DFT results

* the gas-phase dissociative electron attachment e⁻ + MoCpMe(CO)3 → MoCp(CO)3 + CH3⁻: B2GP-PLYP-D3(BJ)//ωB97X-D3(BJ) (remark: not checked against measurements) thermochemical reaction threshold ΔE(0 K) 2.01 eV
* gas-phase dissociative electron attachment e⁻ + Co(iPr-amd) → Co + iPr-amd⁻, iPr-amd: N,N'-diisopropylacetamidinato: r2SCAN-D4//ωB97X-D3(BJ) (remark: not checked against measurements) thermochemical reaction threshold ΔE(0 K) 1.26 eV
* gas-phase ion-pair formation e⁻ + ZnEtBr → ZnBr⁻ + C2H5⁺ + e⁻: PBE0-D3(BJ)//ωB97X-D3(BJ) (remark: not checked against measurements) thermochemical reaction threshold ΔE(0 K) 8.79 eV
* reaction TaF5(PH3)(g) + e⁻ → TaF4(PH3)⁺(g) + F(g) + 2e⁻: PBE0-D3(BJ)//ωB97X-D3(BJ) (remark: not checked against measurements) thermochemical reaction threshold ΔE(0 K) 12.60 eV
* electron ionization of gaseous YH with loss of a neutral hydrogen atom to leave Y⁺ + 2e⁻: CCSD(T)//ωB97X-D3(BJ) (remark: not checked against measurements; a ground state's spin is unsure) thermochemical reaction threshold ΔE(0 K) 8.96 eV
* gas-phase negative ion formation via e⁻ + GeH3(SiH3) → GeH2(SiH3) + H⁻: PBE0-D3(BJ)//ωB97X-D3(BJ) (remark: not checked against measurements) thermochemical reaction threshold ΔE(0 K) 2.76 eV
* gas-phase ion-pair formation e⁻ + InMe2(NiPr2) → InMe2⁻ + NiPr2⁺ (rearranged) + e⁻: PBE0-D3(BJ)//ωB97X-D3(BJ) (remark: not checked against measurements) thermochemical reaction threshold ΔE(0 K) 6.51 eV
* the gas-phase dissociative electron attachment e⁻ + BMeCl2 → BCl2⁻ + CH3: r2SCAN-D4//ωB97X-D3(BJ) (remark: not checked against measurements) thermochemical reaction threshold ΔE(0 K) 3.08 eV
* gas-phase dissociative ionization e⁻ + SiF4(py) → SiF3(py)⁺ + F + 2 e⁻, py: pyridine: ωB97M-V//ωB97X-D3(BJ) (remark: not checked against measurements) thermochemical reaction threshold ΔE(0 K) 11.46 eV
* the gas-phase dissociative electron attachment e⁻ + WEtCl5 → WEtCl4⁻ + Cl: r2SCAN-D4//ωB97X-D3(BJ) (remark: not checked against measurements) thermochemical reaction threshold ΔE(0 K) -0.49 eV
* gas-phase negative ion formation via e⁻ + SiH3I → SiH3 + I⁻: r2SCAN-D4//ωB97X-D3(BJ) (remark: not checked against measurements) thermochemical reaction threshold ΔE(0 K) 0.03 eV
* the gas-phase dissociative electron attachment e⁻ + AlH2(NHMe) → AlH(NHMe)⁻ + H: PBE0-D3(BJ)//ωB97X-D3(BJ) (remark: not checked against measurements) thermochemical reaction threshold ΔE(0 K) 2.50 eV